rev-vdW-DF2 run on atomic F adsorbed on Al-terminated RuAl(100) precovered with 7.4 C per nm², 1.07 nm² cell (remark: this method missed its lab check on clean surfaces; the surface itself rearranges; the layer rearranges into a lower form than its reference; the layer has a lower arrangement that the search missed; the search may have missed a lower arrangement of the layer) finished: binding energy to the surface (negative if bound) = -5.85 eV, adsorption energy difference from the bare surface (positive if weaker) = 0.08 eV
scalar-relativistic r2SCAN run on two-atom system of uncharged V and Kr in free space, lowest electronic state found, spin-unrestricted finished: net number of unpaired electrons at 0.6 Å = 1, net number of unpaired electrons at 0.7 Å = 3, net number of unpaired electrons at 0.8 Å = 3, net number of unpaired electrons at 0.9 Å = 3, net number of unpaired electrons at 1 Å = 3, net number of unpaired electrons at 1.1 Å = 5
r2SCAN with HSE06 band edges run on β-Si3N4 (P63/m), Bi on Si's site (remark: spin-orbit coupling matters here, and is left out; the host's gap may be too narrow; this method missed its lab check) finished: (2−/−) charge transition level above the VBM = 4.85 eV, (2−/−) charge transition level below the CBM = 0.92 eV
HSE06 + transition-state theory with r2SCAN prefactors run on interstitial H in amorphous InGaZnO4 of low density (5.53 g/cm³), mean over sites (remark: a learned potential made the glass; not checked against measurements) finished: log10 of the proton hop rate (s⁻¹) to another O, lowest-barrier hop, charge state +1, 100 °C = 5.0, log10 of the proton hop rate (s⁻¹) to another O, lowest-barrier hop, charge state +1, 250 °C = 7.3, log10 of the proton hop rate (s⁻¹) to another O, lowest-barrier hop, charge state +1, 400 °C = 8.4
harmonic transition-state theory on RPBE//rev-vdW-DF2 run on SiI3N(C(CH3)(NCH3))(CH3)* → SiI2N(C(CH3)(NCH3))(CH3)* + I* on the Ni-terminated δ-Ni2Si(100) surface (b < a < c) finished: base-10 logarithm of the per-site reverse rate constant in s⁻¹ at 300 °C and unit coverages = -4.9, log10 of the probability of reaction per surface impingement from the gas at 300 °C = -8.9
RPBE//r2SCAN+rVV10 run on hydrogen-covered InN(0001), reaction GaCH3(g) + H* → GaH(CH3)* (insertion in a surface bond) at a surface In atom, H on three top atoms in four, 1.30 nm² cell (remark: not checked against measurements) finished: E_ads before reaction (negative = bound) = -1.66 eV, reaction energy relative to the separated reactants = -0.98 eV
DFT-HSE06 run on an O vacancy in amorphous In-Ga-Zn oxide (In:Ga:Zn = 4:1:1), mean over 4 sites with 3 In + 1 Zn around the O site (remark: a learned potential made the glass; not checked against measurements; the RPA puts such levels lower in energy; leaves out sites that trap nothing; some of its traps are shallow in r2SCAN, and may ionise in a larger cell) finished: (0/2+) charge transition level below the CBM = -0.44 eV, E_C − ε(+2/0), both charge states at one site = -0.27 eV
r2SCAN+rVV10 run on initially clean m-HfO2(-111) with an adsorbed HF density of 0.8 × 10¹⁴ cm⁻², 1.31 nm² cell (remark: a rebuilt layer, which a real surface needn't reach; from a provisional projection) finished: mean ICOHP of the intact O–Hf back bonds before modification, for surface O bonded to 1 H of the added atoms = -6.98 eV, bond-averaged ICOHP for intact back bonds from surface O with 1 added H to neighboring Hf, after modification = -2.77 eV
LDA on r2SCAN+rVV10 geometries run on Pca2_1 ZrO2 (011) slab in vacuum (8 cation layers), polar axis c, with 1 × (OH⁻ added on the positive face and H⁺ added on the negative face) per 38 Å² cell (remark: not checked against measurements; rough, as the bare film leaves this phase) finished: reaction energy ΔE per +/− charge pair deposited on the surfaces of the adsorbate-free slab, with H2O as reactant (negative if downhill) = -1.078 eV
HSE06 on r2SCAN+rVV10 geometries run on AbA-BcB-CaC-AbA stacked 4-layer WS2, sites lettered from the bottom, anions in capitals, in an applied vertical field D/ε0, positive upward, atoms held fixed (remark: not checked against measurements) finished: area-normalized OOP electronic polarizability over ε_0 (slope of the potential step ΔV vs. applied field) = 20.18 Å
HSE06 ΔSCF run on a-Al2O3/a-InGaZnO4 stack, O atom (bonded to 2 Ga at 1.88 to 1.98 Å and 1 Zn at 1.97 Å; 2.9 Å from the defect's centre; 2.6 Å into the amorphous InGaZnO4 from the interface) at a Ga vacancy with added 2 H (charge -1; 2.0 Å into the amorphous InGaZnO4 from the interface) in a stack (remark: atoms' shifts narrowly missed their lab check; one small model of the interface; includes a wider rearrangement of the stack; a lower structure may be missing) finished: O 1s chemical shift from the average binding energy in the bulk-like region of the amorphous InGaZnO4 in the absence of the defect = -0.48 eV
B3LYP-D4/C-PCM run on transition state 3 for aqueous-phase rupture of the Si–N bond by OH⁻ in a Si(NH2)(OH)2-N(SiH3)2 cluster representing silicon nitride, 3 further explicit waters, etchant at 1 mol/L, associative path; at this point: H transfer finished: silicon–nitrogen separation along the bond to the leaving group = 1.780 Å, modulus of the imaginary frequency ω_i = 835 cm-1